{"formula": "GaPAs (74.5% As)", "sg": "F-43m", "case": "statistically disordered mixed crystal", "xc": "r2SCAN meta-GGA", "average Ga–P nearest-neighbor distance [Å]": 2.38, "average Ga–As nearest-neighbor distance [Å]": 2.45}
{"formula": "W0.5Ta0.5S2", "sg": "R3m", "case": "random alloy", "xc": "r2SCAN+rVV10", "average W–S nearest-neighbor distance [Å]": 2.42, "average Ta–S nearest-neighbor distance [Å]": 2.45}
{"formula": "ScV0.75As0.25O4", "sg": "I4_1/amd", "case": "statistically disordered mixed crystal", "xc": "r2SCAN meta-GGA", "average V–O nearest-neighbor distance [Å]": 1.70, "average As–O nearest-neighbor distance [Å]": 1.68}
{"formula": "(Lu0.35In0.65)2Si2O7", "sg": "C2/m", "case": "statistically disordered mixed crystal", "xc": "r2SCAN meta-GGA", "average Lu–O nearest-neighbor distance [Å]": 2.22, "average In–O nearest-neighbor distance [Å]": 2.18}
{"formula": "Cu3AsSSe3", "sg": "I-42m", "case": "random alloy", "xc": "r2SCAN meta-GGA", "average Cu–S nearest-neighbor distance [Å]": 2.27, "average Cu–Se nearest-neighbor distance [Å]": 2.39, "average As–S nearest-neighbor distance [Å]": 2.33, "average As–Se nearest-neighbor distance [Å]": 2.44}
{"formula": "Ga0.933Ru0.067Sb", "sg": "F-43m", "case": "statistically disordered mixed crystal", "xc": "r2SCAN+rVV10", "average Ga–Sb nearest-neighbor distance [Å]": 2.65, "average Ru–Sb nearest-neighbor distance [Å]": 2.53}
{"formula": "La3Ir0.875Ta0.125O7", "sg": "Cmcm", "case": "statistically disordered mixed crystal", "xc": "r2SCAN meta-GGA", "average Ir–O nearest-neighbor distance [Å]": 1.99, "average Ta–O nearest-neighbor distance [Å]": 2.00}
{"formula": "LuV0.5Rh0.5O3", "sg": "Pnma", "case": "random alloy", "xc": "r2SCAN+U", "average V–O nearest-neighbor distance [Å]": 2.01, "average Rh–O nearest-neighbor distance [Å]": 2.05}
{"formula": "GdTa0.375Nb0.625O4", "sg": "C2/c", "case": "statistically disordered mixed crystal", "xc": "r2SCAN meta-GGA", "average Ta–O nearest-neighbor distance [Å]": 1.90, "average Nb–O nearest-neighbor distance [Å]": 1.89}
{"formula": "ZnTeS (24.4% S)", "sg": "F-43m", "case": "statistically disordered mixed crystal", "xc": "r2SCAN+rVV10", "average Zn–Te nearest-neighbor distance [Å]": 2.62, "average Zn–S nearest-neighbor distance [Å]": 2.38}
{"formula": "Pt0.857Hf0.143Se2", "sg": "P-3m1", "case": "statistically disordered mixed crystal", "xc": "r2SCAN+rVV10", "average Pt–Se nearest-neighbor distance [Å]": 2.52, "average Hf–Se nearest-neighbor distance [Å]": 2.67}
{"formula": "ZnSn0.75Ge0.25As2", "sg": "I-42d", "case": "statistically disordered mixed crystal", "xc": "r2SCAN+rVV10", "average Sn–As nearest-neighbor distance [Å]": 2.61, "average Ge–As nearest-neighbor distance [Å]": 2.46}